Computed values

Compound	Case	Functional	Remark	E_vac − E_CBM [eV]
YI3	sheet, in the NpI3 lattice	EV93	-	3.24
InSe	sheet, +1.6% uniaxial strain along the shortest lattice vector, other dimensions fixed	PBE0@PBE	-	3.99
Mo2S2SeTe	sheet	MGGAC	doubtful	4.64
B2NSb	sheet, +2.25% in-plane biaxial strain	DFT-LDA	-	4.62
Ge3TeSeS4	sheet, in the Sn3TeSeS4 lattice	HSE06@PBE	doubtful	5.62
NbSe2Cl2	sheet	DFT (PBEsol)	-	4.19
CdSnSeTe	sheet, +2% in-plane biaxial strain	DFT (PBEsol)	doubtful	4.63
Hf3TiS8	sheet, in the Hf3TiSe8 lattice	DFT-LDA	-	5.76
CdPb5O6	sheet	vdW-DF-cx	-	2.41
C3NH5I	sheet, in the C3NH5Br lattice	DFT (PBEsol)	-	2.84
USbAsO6	sheet, +3% in-plane biaxial strain	DFT (r2SCAN)	doubtful	4.39
In3GaTe4	sheet, uniaxial Δa/a0 = +0.75%, with a the shortest lattice vector	DFT (r2SCAN)	doubtful	4.04